- amorphous 80SiO₂·12SrO·8CaO: r²SCAN+rVV10 (remark: a learned potential made the glass) electronic dielectric constant 2.35, static dielectric constant 5.71
- amorphous 35.1Ga₂O₃-37.8GeO₂-27SiO₂ (mol%): r²SCAN+rVV10 (remark: a learned potential made the glass) electronic dielectric constant 2.97, static dielectric constant 8.57
- amorphous Ge₃₄Sb₁₃Te₂₃S₃₀: r²SCAN+rVV10 (remark: a learned potential made the glass) electronic dielectric constant 14.6, static dielectric constant 33.1
- amorphous Ge₂₇As₂₇Se₂₀S₂₆: r²SCAN+rVV10 (remark: a learned potential made the glass) electronic dielectric constant 8.39, static dielectric constant 12.2
- amorphous 75HfO₂-18.1Ta₂O₅-6.9Al₂O₃ (mol%): r²SCAN+rVV10 (remark: a learned potential made the glass) electronic dielectric constant 4.25, static dielectric constant 18.4
- amorphous 45.1SiO₂-22La₂O₃-32.9HfO₂ (mol%): r²SCAN+rVV10 (remark: a learned potential made the glass) electronic dielectric constant 3.49, static dielectric constant 14.7
- amorphous Y49Zr30Hf21 oxide: r²SCAN+rVV10 (remark: a learned potential made the glass) electronic dielectric constant 4.20, static dielectric constant 20.6
- amorphous 82.9SiO₂-11.5B₂O₃-4.3Na₂O-1.3Al₂O₃ (mol%): r²SCAN+rVV10 (remark: a learned potential made the glass) electronic dielectric constant 2.17, static dielectric constant 4.38
- amorphous 51TiO₂·49TeO₂: r²SCAN+rVV10 (remark: a learned potential made the glass) electronic dielectric constant 4.93, static dielectric constant 23.6
- amorphous In82Mg18 oxide: r²SCAN+rVV10 (remark: a learned potential made the glass) electronic dielectric constant 4.33, static dielectric constant 15.4
- amorphous Ge₃₄As₂₁Se₄₅: r²SCAN+rVV10 (remark: a learned potential made the glass) electronic dielectric constant 9.26, static dielectric constant 14.2
- amorphous As₁₆Te₆Se₇₈: r²SCAN+rVV10 (remark: a learned potential made the glass) electronic dielectric constant 8.64, static dielectric constant 12.9
- amorphous Ge₃₀Te₂₈Se₄₂: r²SCAN+rVV10 (remark: a learned potential made the glass) electronic dielectric constant 9.42, static dielectric constant 16.0
- amorphous 70.9In₂O₃·17.1SiO₂·12WO₃: r²SCAN+rVV10 (remark: a learned potential made the glass) electronic dielectric constant 4.17, static dielectric constant 17.5
- amorphous Al73Zr27 oxide: r²SCAN+rVV10 (remark: a learned potential made the glass) electronic dielectric constant 3.42, static dielectric constant 13.0
- amorphous Si₄₇C₃₀N₁₇H₆ (2.497 g/cm3): r²SCAN+rVV10 (remark: a learned potential made the glass) electronic dielectric constant 6.46, static dielectric constant 10.5